amorphous SiO<sub>2</sub> with 4.1 OH/nm², reaction O-H* + Ru(PhEt)(Et-chd) → O-Ru(PhEt)(Et-chd·H)* (Ru(PhEt)(Et-chd) = (1-ethyl-1,4-cyclohexadiene)(ethylbenzene)ruthenium) at a full inhibitor layer of butylphosphonic acid (bound by BuPO3H2 + OH* → PC4H10O3* + H2O; 3.4 per nm²), 1.45 nm² cell | r2SCAN+rVV10 (remark: not checked against measurements; a structure isn't fully relaxed; from a constrained structure, not a true saddle; one patch of a glass that a learned potential made; the slab has a lower form) | transition-state energy relative to the separated reactants 5.63 eV | activation barrier from the adsorbed state 6.57 eV | transition-state destabilization by the inhibitor (positive if raised), inhibited minus uninhibited surface at their respective best sites 6.43 eV